Calculated properties

| formula | symmetry | system | theory | formation energy [eV per atom] | lab value |
|---|---|---|---|---|---|
| Nb<sub>5</sub>N<sub>6</sub> | P6<sub>3</sub>/mcm, hexagonal | - | DFT (r2SCAN) | -1.3 | - |
| InNaSe<sub>2</sub> | I-42d, tetragonal | - | DFT (r2SCAN) | -1.0 | - |
| SrAu2SnSe4 | I222 | - | rev-vdW-DF2 | -0.6 | - |
| Th<sub>3</sub>Ba<sub>2</sub>O<sub>8</sub> | P-1, triclinic | - | hybrid DFT (HSE06) | -3.5 | - |
| Ti<sub>15</sub>InO<sub>32</sub> | Amm2, orthorhombic | - | r2SCAN+U | -3.2 | - |
| Y2Co3GaO8 | P-1 | - | DFT (r2SCAN) | -2.3 | - |
| pseudowollastonite (monocalcium silicate) | C2/c, monoclinic | - | DFT (r2SCAN) | -3.3 | CaSiO3 (pseudowollastonite (α)): formation enthalpy = -377.4 kcal/mol (298 K) |
| SnMg<sub>15</sub>CaSi<sub>7</sub>O<sub>32</sub> | Cm, monoclinic | - | r2SCAN0 | -3.0 | - |
| Y2HgMn4Te4O24 | P21/m | - | r2SCAN+U | -1.8 | - |
| TmV₁₇B₃₆ | P6/mmm | - | DFT (PBEsol) | -0.8 | - |
| Zr<sub>8</sub>O<sub>3</sub>N | C2/m, monoclinic | - | DFT (r2SCAN) | -1.8 | - |
| Cs<sub>2</sub>WO<sub>3</sub>F<sub>4</sub> | Cc, monoclinic | - | r2SCAN+rVV10 | -2.6 | - |
| RbNa3Lu4Hf2O12 | C2/m | - | DFT (r2SCAN) | -3.2 | - |
| ZnGa11N12H | P31m | no spin | DFT (r2SCAN) | -0.5 | - |
| MgPb<sub>2</sub>Se<sub>3</sub> | Pnma, orthorhombic | - | r2SCAN+rVV10 | -0.8 | - |
| RhBi2 | P-1 | - | r2SCAN+rVV10 | -0.2 | - |
| Au<sub>2</sub>TaTi<sub>2</sub>B<sub>4</sub> | P-3m1, trigonal | - | DFT (r2SCAN) | -0.7 | - |
| TaLi<sub>3</sub>Se<sub>4</sub> | C2/c, monoclinic | - | r2SCAN+rVV10 | -1.2 | - |
| Na<sub>6</sub>O<sub>2</sub>Te | Pbam, orthorhombic | - | hybrid DFT (HSE06) | -1.1 | - |
| Ag<sub>8</sub>Cd<sub>3</sub>InCmSn<sub>3</sub>Te<sub>12</sub>S<sub>4</sub> | Pm, monoclinic | - | r2SCAN+rVV10 | -0.4 | - |
| body-centered cubic vanadium metal | - | - | DFT (r2SCAN) | 0.0 | - |
| Co<sub>16</sub>Mn<sub>7</sub>ReSi<sub>8</sub> | Fm-3m, cubic | - | DFT (r2SCAN) | -0.4 | - |
| AlIn<sub>3</sub>F<sub>6</sub> | Immm, orthorhombic | - | DFT (r2SCAN) | -2.6 | - |
| CsKIn2F6 | Cm | - | r2SCAN+rVV10 | -2.8 | - |